DFT results

According to r2SCAN on HSE06 geometries, Ru substituting for Si in 4H-SiC (4H polytype, Si(h) site, q = -1, S = 1/2, symmetry ~Cs) has a net spin on all the C atoms of 0.32 electrons, a net spin on all the Ru atoms of 0.42 electrons and a net spin on all the Si atoms of 0.26 electrons.